Se2TeZn3 (P3m1, no. 156) by PBEsol+U+D4 (remark: doubtful) -> static permittivity 10.5
CuO3Ta (R-3c, no. 167) by SevenNet-l3i5+D3(BJ) (machine-learned potential) -> bulk modulus 220 GPa
Al2Ga2InP5 (R3m, no. 160) by PBEsol -> hole mass (harmonic mean over directions) 0.302 m_e, shear modulus (Hill average) 44.56 GPa, Young's modulus (Hill average) 113.0 GPa, elastic constant C11 147.3 GPa, elastic constant C12 50.50 GPa
Al2As6Ga3In (Pmm2, no. 25) by PET-OMAD-S+D3(BJ) (machine-learned potential) -> energy of formation -0.26 eV/atom
SnSi5C2 (Amm2) by HSE06 -> volume 15.7 Å³/atom
BCo2LaSi (I4mm, no. 107) by HSE06 -> density of states within about 0.4 eV of the Fermi level 0.348 states/eV per atom
Pb2ZnSn2S5 (R-3m) by PBEsol -> density of states within about 0.2 eV of the Fermi level 0.051 states/eV per atom
O2SbSm2 (I4/mmm, no. 139) by r²SCAN -> density of states within about 0.2 eV of the Fermi level 1.179 states/eV per atom, spin polarisation near the Fermi level 88.92 %, largest spin moment on one atom 5.036 μB
Zn4Se3Te (Pmm2) by SOGGA11-X -> calculated smallest direct gap 3.929 eV
Ag2BaS4Sn (I222, no. 23), -2.4% uniaxial strain along [010] by r²SCAN -> calculated smallest direct gap 1.283 eV
CsH4KRb2 (Cmmm, no. 65) by r²SCAN -> lowest optical phonon at the zone centre (negative if imaginary) 40.91 cm⁻¹
CuHg4 (I4/mmm, no. 139) by HSE12 -> calculated band gap 0.00 eV
InLiNbRh (F-43m, no. 216) by r²SCAN -> volume 15.7 Å³/atom
CaInSCl (R3m) by LDA -> volume 25.6 Å³/atom
Al5N2P2Sb (R3m, no. 160) by HSE12s -> calculated band gap 0.00 eV
Al4BNP4 (R3m, no. 160) by r²SCAN -> volume 16.6 Å³/atom
AlCa3O (Pm-3m, no. 221), +1% uniaxial strain along [110] by r²SCAN -> calculated band gap 0.00 eV
N2NbTi (Pmc2_1, no. 26) by MS1 (remark: doubtful: it includes the strain energy of another functional's geometry) -> energy of formation -1.27 eV/atom
Mg3MoP4 (Pmn2_1, no. 31) by r²SCAN -> volume 23.7 Å³/atom
F6IrK2Na (Fm-3m, no. 225) by PBEsol (remark: without LO-TO splitting) -> top optical phonon 584 cm-1
alpha-Sn (Fd-3m) by r²SCAN -> lattice constant a 6.568 Å, density 5.564 g/cm³, mean distance to the nearest neighbour 2.844 Å, shortest distance from Sn to its first shell of neighbours 2.844 Å, longest distance from Sn to its first shell of neighbours 2.844 Å; vs experiment: a = 6.489 Å (α, diamond, below 13 C), density 5.75 g/cm³ (grey tin, 293 K)
Cd4Al3GaAs4O4 (P1) by r²SCAN -> energy of formation -1.04 eV/atom
Ag2As2Ca (P-3m1, no. 164) by MACE-MPA-0 (machine-learned potential) (remark: doubtful: it relaxed to a cell whose proportions differ from the given one's by over 8%) -> volume 23.0 Å³/atom
AuCuMgTi (F-43m, no. 216) by r2SCAN+SOC -> energy of formation -0.33 eV/atom